According to LDA, trigonal KRbSnCl6 (#156) (remark: doubtful: it includes the strain energy of another functional's geometry) has a Rb2SnCl6–K2SnCl6 mixing energy (P-3m1 endmembers as reference) of -0.590 meV atom⁻¹.